DFT results

Au2 Mg1 S4 (space group I41/a, #88) by r2SCAN+D3(BJ) => electron effective mass 1.14 m_e